{"formula": "Al(CH3)2Cl on iPr-amd-precovered Al/Ni-terminated NiAl(110) (1.2 iPr-amd/nm²)", "case": "1.64 nm² cell, iPr-amd: N,N'-diisopropylacetamidinate", "xc": "rev-vdW-DF2", "shortest interfacial Al–Ni bond, adsorbate Al to surface Ni [Å]": 2.52, "shortest bond from adsorbate Al to surface Al [Å]": 3.08, "shortest interfacial Cl–Al bond, adsorbate Cl to surface Al [Å]": 2.46, "r_max(Al–C), adsorbate-internal bonds [Å]": 2.00, "Al–Cl bond distance in the adsorbate [Å]": 2.38}